Calculated properties

| Crystal | Symmetry | System | Method | Remark | Result |
|---|---|---|---|---|---|
| CNb2SSe | P3m1 | isolated sheet, 3 monolayers | rVV10 | - | density of states within about 0.2 eV of the Fermi energy 0.244 states/eV per atom |
| Mo3Se5Te3Ti | P1 | neutral Se self-interstitial, simulation box of 24 atoms | rVV10 | - | density of states within about 0.4 eV of the Fermi energy 0.409 states/eV per atom |
| BaLa2O5Zn | I4/mcm | Ca replacing Ba, 1 out of 4 | PBEsol+D3 | doubtful: it includes the strain energy of another functional's geometry | substitutional energy 0.88 eV |
| AgGaSr2 | P21/m | Ba replacing Sr (next to 4 Ag and 3 Ga), 1 out of 16 | SG4 | doubtful: it includes the strain energy of another functional's geometry | substitutional energy 0.06 eV |